{"compound": "La4Ni2Zn3(100)", "space_group": "#10", "system": "La-terminated, with Zn beneath", "method": "DFT (r2SCAN)", "work function [eV]": 2.4}
{"compound": "Hf2NbIn", "space_group": "P4/mmm", "system": "(100) surface, ending in half a plane of Hf over NbIn", "method": "DFT (r2SCAN)", "work function [eV]": 3.4}
{"compound": "Ti6Sn2O", "space_group": "P-3m1", "system": "(0001) surface, ending in half a plane of O over Sn", "method": "DFT (r2SCAN)", "work function [eV]": 4.2}
{"compound": "Ba7Ge6(121)", "space_group": "#62", "system": "terminated by Ba (out of BaGe), with Ba, a half layer of Ba4Ge4, Ba3Ge, Ge, Ge (out of BaGe) and Ba beneath", "method": "DFT (r2SCAN)", "work function [eV]": 1.9}
{"compound": "Sc3Si5(010)", "space_group": "#43", "system": "Si-terminated, with ScSi beneath", "method": "DFT (r2SCAN)", "work function [eV]": 4.1}
{"compound": "LaOs2Si2(001)", "space_group": "#139", "system": "Si-terminated, with 2 Os beneath", "method": "DFT (r2SCAN)", "work function [eV]": 4.9}
{"compound": "BaTl2", "space_group": "P63/mmc", "system": "(10-12) surface, ending in Tl over Tl and 2 Ba", "method": "DFT (r2SCAN)", "work function [eV]": 2.8}
{"compound": "WRu3(011)", "space_group": "#25", "system": "terminated by a half layer of Ru, with W beneath", "method": "DFT (r2SCAN)", "work function [eV]": 4.5}
{"compound": "NiBi2", "space_group": "C2/m", "system": "(100) surface, ending in Bi over Bi and Ni", "method": "DFT (r2SCAN)", "work function [eV]": 4.0}
{"compound": "LuNiGa4(112)", "space_group": "#63", "system": "Ga-terminated, with Ni beneath", "method": "DFT (r2SCAN)", "work function [eV]": 4.3}
{"compound": "Nb6RuPd(100)", "space_group": "#200", "system": "Nb2Pd-terminated, with Nb beneath", "method": "DFT (r2SCAN)", "work function [eV]": 4.2}
{"compound": "Sc2Te", "space_group": "Pnma", "system": "(101) surface, ending in Sc over Sc, Te, Sc, Te and Sc", "method": "DFT (r2SCAN)", "work function [eV]": 3.0}
{"compound": "Zr8Si(101)", "space_group": "#139", "system": "Zr2Si-terminated, with 3 Zr beneath", "method": "DFT (r2SCAN)", "work function [eV]": 3.6}
{"compound": "La2PdPt(001)", "space_group": "#38", "system": "La-terminated, with Pt beneath", "method": "DFT (r2SCAN)", "work function [eV]": 2.5}
{"compound": "CaLaBiFeO6(10-1)", "space_group": "#7", "system": "O-terminated, with O, O and Ca beneath", "method": "DFT (r2SCAN)", "work function [eV]": 4.5}
{"compound": "HfAuGa(10-10)", "space_group": "#187", "system": "terminated by a half layer of Au, with Ga beneath", "method": "DFT (r2SCAN)", "work function [eV]": 4.3}